DFT results

bare Cu(111) versus methylated amorphous SiO$_{2}$ (a model of SiOCH), with 2.8 Si-CH$_{3}$ and 1.4 OH per nm², initial uptake of bis(ethylcyclopentadienyl)ruthenium after the inhibitor hexafluoroacetylacetone (enol) (100 Pa; a layer with a one-molecule gap in each cell wherever it stays), 10 Pa precursor partial pressure by transition-state theory on optB88-vdW//r2SCAN+rVV10 (no better than guessing on published processes) (remark: r2SCAN+rVV10 missed its lab check on sticking probabilities; first steps on ideal surfaces, not a film's selectivity; one patch of a glass that a learned potential made; the limits are for a further step that takes 1 s or no time; the slab may have a lower form; this approach missed its lab check on selectivity; uptake on Cu(111) may be too high; uptake on SiOCH may be too high) -> lower limit of log10 of the uptake rate on Cu(111) over that on SiOCH (150 °C) 6.4, lower limit of log10 of the uptake rate on Cu(111) over that on SiOCH (250 °C) 9.8, lower limit of log10 of the uptake rate on Cu(111) over that on SiOCH (350 °C) 7.6, upper limit of log10 of the uptake rate on Cu(111) over that on SiOCH (150 °C) 18.1, upper limit of log10 of the uptake rate on Cu(111) over that on SiOCH (250 °C) 13.2, upper limit of log10 of the uptake rate on Cu(111) over that on SiOCH (350 °C) 10.4